First-principles data

compound; symmetry; theory; strongest infrared line [cm-1]; strongest infrared line's intensity [km/mol]; total infrared intensity [km/mol]; highest polar longitudinal frequency [cm-1]
RbBi(SCN)4; P21212; r2SCAN meta-GGA; 2051; 5219; 12674; 2107
magnesium nickel palladium oxide (Mg3Ni3PdO8); R-3m; r2SCAN+U and HSE06; 415; 2872; 7613; 669